Simulation summary

Task: estimate the PET-MAD, on structures that it relaxed and DFT didn't result for the ScNiSi(101) surface (space group Pnma, #62) (remark: on (101), next to Ni, Sc and Si).
Answer: N2 dissociation barrier starting from the gas-phase molecule, with energies and relaxed structures from a machine-learned interatomic potential 0.42 eV, ΔE‡(N2* dissociation, MLIP//MLIP) 1.13 eV, transition-state energy for N2 dissociation (MLIP energies and geometries) 0.42 eV and machine-learned force field (MLFF) energy of side-by-side N2 dissociation products at MLFF-optimized geometries -0.91 eV

Task: estimate the PET-MAD, on structures that it relaxed and DFT didn't result for the (123) surface of Co8Al7 (space group P4/m) (remark: on (123), next to Co).
Answer: N2 dissociation barrier starting from the gas-phase molecule, with energies and relaxed structures from a machine-learned interatomic potential 0.60 eV, ΔE‡(N2* dissociation, MLIP//MLIP) 1.16 eV, transition-state energy for N2 dissociation (MLIP energies and geometries) 0.60 eV and machine-learned force field (MLFF) energy of side-by-side N2 dissociation products at MLFF-optimized geometries -2.34 eV